| Crystal | Space group | Method | α at 589 nm (direct transitions only) [per μm] |
|---|---|---|---|
| FrAuBr3 | I4/mmm | r2SCAN+rVV10 shifted to the HSE06 gap | 37 |
| NbS₄Tc | Pm, #6 | r2SCAN+rVV10 shifted to the HSE06 gap | 24 |